DFT results

1. As3BN in P1, neutral N vacancy, N-rich: r2SCAN formation energy 7.7 eV
2. MoNiPd in Pmmn, neutral Ni vacancy, Ni-rich: r2SCAN formation energy 2.0 eV
3. BIr3Y in Pm-3m, neutral Y vacancy, Y-rich: r2SCAN formation energy 4.4 eV
4. Ag2As3CaGeSi6Y7 in Cm, neutral Y vacancy, Y-rich: r2SCAN formation energy 4.7 eV
5. Zn3BeS4 in R3m, neutral Zn vacancy, Zn-rich: r2SCAN formation energy 4.4 eV
6. O7Pd2Pr2 in Fd-3m, neutral O vacancy, O-rich: r2SCAN formation energy 2.5 eV
7. RhCu9Al8 in P2/c, neutral Cu vacancy, Cu-rich: r2SCAN formation energy 0.4 eV
8. NiPt2Be3 in P-3m1, neutral Ni vacancy, Ni-rich: r2SCAN formation energy 1.0 eV
9. AcLiMo6S2Se6 in P1, neutral Se vacancy, Se-rich: r²SCAN+rVV10 formation energy 3.1 eV
10. MgGa3Ru4(BO3)8 in R-3, neutral O vacancy, O-rich: r2SCAN formation energy 4.7 eV
11. CaGa2Rh3 in P6/mmm, neutral Ca vacancy, Ca-rich: PBEsol formation energy 4.2 eV
12. Ba2Cu2HfS5 in C2/m, neutral S vacancy, S-rich: r2SCAN formation energy 3.5 eV
13. HgCdIn4Se8 in F-43m, neutral In vacancy, In-rich: r²SCAN+rVV10 formation energy 4.1 eV
14. As2Ca6Ga2Se5 in R3m, neutral Se vacancy, Se-rich: r²SCAN+rVV10 formation energy 5.1 eV
15. NaSe3SnSr3 in I-43m, neutral Se vacancy, Se-rich: r2SCAN formation energy 4.9 eV
16. ThMo6Se8 in R-3, neutral Se vacancy, Se-rich: r2SCAN formation energy 3.1 eV
17. Ag2CdGeSe4 in I-4, neutral Ge vacancy, Ge-rich: r²SCAN+rVV10 formation energy 3.2 eV
18. Be2CaN2 in I4/mcm, neutral N vacancy, N-rich: r2SCAN formation energy 4.6 eV
19. Hf3NiPt2 in Pnma, neutral Ni vacancy, Ni-rich: r2SCAN formation energy 2.3 eV
20. C4NZr5 in R-3m, neutral N vacancy, N-rich: r2SCAN formation energy 3.3 eV
21. Cu3K3S7W2 in P21, neutral Cu vacancy, Cu-rich: r2SCAN formation energy 1.3 eV
22. calcium silicon nitride in I-42d, neutral N vacancy, N-rich: r2SCAN formation energy 5.1 eV
23. PbS4Sc2 in Pnma, neutral Sc vacancy, Sc-rich: r2SCAN formation energy 7.5 eV
24. InNNb2 in P63/mmc, neutral In vacancy, In-rich: r2SCAN formation energy 1.8 eV